DFT results

When Ca3InP3 [Pnma] is calculated with r2SCAN+rVV10, the calculated band gap Eg is 1.26 eV.
We ran DFT-HSE06 on PaSr₂F₁₁ [Ibam] and found that its calculated band gap Eg is 3.85 eV.